First-principles data

AgBaGe2 (Cmcm)
functional: r²SCAN
imaginary part of the interband dielectric function at 0.5 eV: 4.8
imaginary part of the interband dielectric function at 0.75 eV: 5.9
imaginary part of the interband dielectric function at 1 eV: 11
imaginary part of the interband dielectric function at 1.25 eV: 18
imaginary part of the interband dielectric function at 1.5 eV: 21
imaginary part of the interband dielectric function at 2 eV: 14

SnPd2Ba (Pmmn)
functional: r²SCAN
imaginary part of the interband dielectric function at 3 eV: 6.6
imaginary part of the interband dielectric function at 5 eV: 5.2